First-principles data

Formula, System, Method, Remark, Barrier height [eV]
(-111) facet of monoclinic HfO2 bearing 2.3 terminal and 2.3 bridging hydroxyl (OH) groups per square nanometer, "reaction C4H9S* + H* → BuSH at a full inhibitor layer of butanethiol (bound by BuSH + OH* → C4H9S* + H2O; 3.8 per nm²), 1.31 nm² periodic slab model", r²SCAN+rVV10, this method missed its lab check on layers' densities and losses; the saddle may be that of another motion, 0.88